Compound & System & Method & Remark & Ionization energy [eV] \\
\hline
Hf3S5Te & sheet & HSE06@PBE & - & 6.30 \\
GeSb2Se2Te2 & two-dimensional (2D) nanosheet, in-plane εxx = εyy = +3.6% & HSE06@PBE & doubtful: the step to a band edge, which was taken from another method's bands, may not hold here & 6.27 \\